Computed values

Crystal  Case  Theory  Remark  Coverage-induced shift of the transition-state energy from its clean-surface value, both relative to the gas phase [eV]
elementary step Ru(acac)3* → Ru(CH3C(O)CHC(CH2)O)(acac)2* + H* on Ru(0001) with 15.7 Si nm⁻² preadsorbed  1.59 nm² cell, acac: acetylacetonate  rev-vdW-DF2  this method missed its lab check on clean surfaces' barriers; the search may have missed a lower arrangement of the layer; it binds differently on the clean surface; the clean surface's cell may differ in width  2.64